Calculated properties

Within rev-vdW-DF2//r2SCAN+rVV10, the reaction [C2H3O2]* + Ta(NMe2)5 → NMe2* + [C2H3O2]Ta(NMe2)4 (Ta(NMe2)5 = pentakis(dimethylamido)tantalum) at a full inhibitor layer of acetic acid (bound by AcOH + OH* → C2H3O2* + H2O; 3.4 per nm²) on amorphous SiO₂ with 4.1 OH/nm² (1.45 nm² cell) (remark: not checked against measurements; from a constrained structure, not a true saddle; one patch of a glass that a learned potential made; the slab has a lower form) is found to have a transition-state energy (relative to the separated reactants) of 1.65 eV and an activation barrier (from the adsorbed state) of 2.24 eV.